An O atom (bonded to 1 In, 1 Ga and 2 Zn; 3.19 Å from the defect) at interstitial H (charge -1; as a hydroxyl; nearest metals Ga at 2.4 Å, Ga at 2.8 Å, Zn at 2.8 Å, In at 2.9 Å and In at 3.1 Å) in amorphous oxide with a metal composition of In:Ga:Zn = 2:3:1 was studied in HSE06 on r2SCAN geometries (remark: such values missed their lab check; a learned potential made the glass; it may ionize in a larger cell; metals trap two of the electrons, and in HSE06 such forms are almost never as stable as charge +1; includes a lasting rearrangement of the glass), where its ¹⁷O QCC (C_Q) equals -5.09 MHz.

Within r²SCAN, an O atom (bonded to 2 Ga and 1 Zn; 2.89 Å from the defect) at an O vacancy (charge +2; the missing O was bonded to 1 In and 1 Ga; nearest metals In at 2.3 Å, Zn at 2.9 Å, Ga at 3.1 Å, In at 3.2 Å and In at 3.3 Å) in amorphous InGaZnO4 quenched at 3 K/ps (remark: such values missed their lab check; a learned potential made the glass; includes a lasting rearrangement of the glass) is found to have a ¹⁷O QCC (C_Q) of 5.21 MHz and a quadrupole asymmetry parameter η of 0.32.

An O atom (bonded to 2 Ga; 3.47 Å from the defect) at interstitial H (charge -1; as H on metal; nearest metals Ga at 1.5 Å, Ga at 2.2 Å, Ga at 2.7 Å, Ga at 2.8 Å and Ga at 2.9 Å) in amorphous Ga2O3 (a-Ga2O3) was studied in LAK on r2SCAN geometries (remark: such values missed their lab check; a learned potential made the glass; usually not the lowest form at this charge; the sign means little, as η is near 1), where its ¹⁷O QCC (C_Q) equals -5.18 MHz.

Within HSE06 on r2SCAN geometries, an O atom (bonded to 2 Ga; 3.51 Å from the defect) at an O vacancy holding two H (charge 0; as two H on metals; the missing O was bonded to 2 In, 1 Ga and 1 Zn; nearest metals Zn at 2.1 Å, In at 2.2 Å, Ga at 2.3 Å, In at 2.4 Å and In at 3.3 Å) in amorphous oxide with a metal composition of In:Ga:Zn = 1:2:1 (remark: such values missed their lab check; a learned potential made the glass) is found to have a ¹⁷O QCC (C_Q) of -5.03 MHz.

An O atom (bonded to 4 In at 2.06 to 2.33 Å) in amorphous In2O3 (a-In2O3) (defect-free, melt-quenched sample 6) was studied in HSE06 on r2SCAN geometries (remark: such values missed their lab check; a learned potential made the glass), where its ¹⁷O QCC (C_Q) equals -2.59 MHz.

An O atom (bonded to 2 In and 2 Zn; 3.84 Å from the defect) at interstitial H (charge -1; as a hydroxyl; nearest metals Zn at 2.2 Å, Zn at 2.4 Å, Zn at 2.5 Å, Zn at 2.5 Å and Zn at 2.6 Å) in a-In-Zn-O (cation ratio In:Zn = 1:3) was studied in LAK on r2SCAN geometries (remark: such values missed their lab check; a learned potential made the glass; it may ionize in a larger cell; metals trap two of the electrons, and in HSE06 such forms are almost never as stable as charge +1), where its ¹⁷O QCC (C_Q) equals -1.78 MHz.

An O atom (bonded to 2 Ga and 1 Zn; 3.19 Å from the defect) at an O vacancy (charge +2; the missing O was bonded to 2 Ga and 1 Zn; nearest metals Ga at 1.9 Å, Ga at 2.0 Å, Zn at 2.0 Å, Zn at 3.2 Å and Ga at 3.3 Å) in a-Ga-Zn-O (cation ratio Ga:Zn = 2:1) was studied in LAK on r2SCAN geometries (remark: such values missed their lab check; a learned potential made the glass; includes a lasting rearrangement of the glass), where its ¹⁷O QCC (C_Q) equals 4.64 MHz.

An O atom (bonded to 1 In and 3 Zn; 3.88 Å from the defect) at an O vacancy holding two H (charge +2; as one H on metal and a hydroxyl; the missing O was bonded to 4 Zn; nearest metals Zn at 1.9 Å, Zn at 1.9 Å, Zn at 2.0 Å, Zn at 2.0 Å and Ga at 3.6 Å) in amorphous oxide with a metal composition of In:Ga:Zn = 5:1:6 was studied in LAK on r2SCAN geometries (remark: such values missed their lab check; a learned potential made the glass), where its ¹⁷O QCC (C_Q) equals -2.82 MHz.

An O atom (neighbours Zn at 1.94 Å (which has 4 O), Zn at 1.99 Å (4 O), In at 2.11 Å (5 O), In at 2.30 Å (5 O); 2.43 Å from the defect) at an O vacancy holding one H (charge +1; as H on metal; the missing O was bonded to 2 In and 2 Zn; nearest metals Zn at 2.0 Å, In at 2.2 Å, Zn at 2.3 Å, In at 2.4 Å and In at 2.8 Å) in a-In-Zn-O (cation ratio In:Zn = 1:5) was studied in HSE06 on r2SCAN geometries (remark: such values missed their lab check; a learned potential made the glass), where its ¹⁷O QCC (C_Q) equals -1.50 MHz and its quadrupole asymmetry parameter η equals 0.65.

Within r²SCAN, an O atom (bonded to 1 In and 2 Ga; 2.97 Å from the defect) at an O vacancy holding two H (charge 0; as two H on metals; the missing O was bonded to 2 In and 1 Ga; nearest metals Ga at 1.9 Å, Ga at 2.7 Å, In at 2.9 Å, Ga at 3.2 Å and In at 3.3 Å) in a-In-Ga-O (cation ratio In:Ga = 1:2) (remark: such values missed their lab check; a learned potential made the glass) is found to have a ¹⁷O QCC (C_Q) of 4.12 MHz and a quadrupole asymmetry parameter η of 0.43.

An O atom (bonded to 2 In and 2 Zn at 1.97 to 2.17 Å) in amorphous In-Ga-Zn oxide (In:Ga:Zn = 1:1:2) (defect-free, quenched sample 7) was studied in r²SCAN (remark: such values missed their lab check; a learned potential made the glass; the sign means little, as η is near 1), where its ¹⁷O QCC (C_Q) equals -1.54 MHz and its quadrupole asymmetry parameter η equals 0.91.

Within LAK on r2SCAN geometries, an O atom (bonded to 1 In, 1 Ga and 2 Zn; 3.75 Å from the defect) at an O vacancy (charge 0; the missing O was bonded to 2 In and 1 Zn; nearest metals In at 1.7 Å, In at 1.9 Å, Zn at 2.0 Å, Zn at 2.9 Å and Ga at 3.6 Å) in amorphous In-Ga-Zn oxide (In:Ga:Zn = 2:1:2) (remark: such values missed their lab check; a learned potential made the glass) is found to have a ¹⁷O QCC (C_Q) of -1.23 MHz.